Computed values

Formula  System  Method  Remark  Result
vacuum-separated HfO2 (010) slab containing 3 cation planes and constructed from the non-centrosymmetric orthorhombic structure (space group Pca2_1)  c as the polar axis, unpassivated  one-shot HSE06 on r²SCAN+rVV10 orbitals and geometries  not checked against measurements; it may have no barrier to the lower form; only metastable; the k-mesh can miss a band edge  electron affinity (from the bulk band edge, face with the higher vacuum level) 2.61 eV; electron affinity (from the bulk band edge, face with the lower vacuum level) 2.39 eV
free-standing (01-11) film of 6 cation layers cut from hexagonal (P-3m1) La2O3  3.9 × 3.9 × 6.1 Å cell setting, 2×1 lateral supercell, uptake of 5 HF per 55 Å² of each surface  r²SCAN+rVV10  not checked against measurements; sensitive to the arrangement of H; the k-mesh can miss a band edge  electron affinity (from the bulk band edge, mean of both faces) 1.76 eV
freestanding (110)-oriented tetragonal Hf0.5Zr0.5O2 (P42/nmc) thin film with a thickness of 2 cation layers  Miller indices referred to a 3.6 × 3.6 × 5.2 Å cell, alternating Hf and Zr planes, 2 H2O adsorbed per 26 Å² cell on each surface  HSE06 on r²SCAN+rVV10 geometries  not checked against measurements; sensitive to the arrangement of H; the k-mesh can miss a band edge  electron affinity (from the bulk band edge, mean of both faces) 0.66 eV
freestanding (100)-oriented tetragonal ZrO2 (P42/nmc) thin film with a thickness of 8 cation layers  orientation given for a 3.6 × 3.6 × 5.2 Å bulk cell, each surface carrying 3 adsorbed HF per 37 Å²  r²SCAN+rVV10  not checked against measurements; it may have no barrier to the lower form; sensitive to the arrangement of H; only metastable; the k-mesh can miss a band edge  electron affinity (from the bulk band edge, face with the higher vacuum level) 3.27 eV; electron affinity (from the bulk band edge, face with the lower vacuum level) 2.94 eV